Ru(CH2CHCHCH2)(PhEt) adsorbed on Ru(0001) precovered with 7.5 NH per nm², 1.59 nm² cell, PhEt: ethylbenzene by optB88-vdW//rev-vdW-DF2 (remark: the same calculation in rev-vdW-DF2 missed its lab check on clean surfaces; an adsorbate's ring lies on the surface, and has nearly left its metal; the layer has a lower arrangement that the search missed) => adsorption energy (negative if bound) -1.51 eV
HCOOH adsorbed on the Mo(321) surface precovered with 7.2 × 10^14 Cl atoms/cm², 1.11 nm² cell by optB88-vdW//rev-vdW-DF2 (remark: the same calculation in rev-vdW-DF2 missed its lab check on clean surfaces; the layer rearranges into a higher form than its reference, and a lower one may exist) => adsorption energy (negative if bound) -1.01 eV, change in adsorption energy from the clean surface (positive if weaker) 0.75 eV
Co(CO)3(NO) adsorbed on the Si-terminated (111) face of CoSi2 after preadsorption of 3.6 CO species per nm², 1.12 nm² cell by rev-vdW-DF2 (remark: this method missed its lab check on clean surfaces) => adsorption energy (negative if bound) -0.56 eV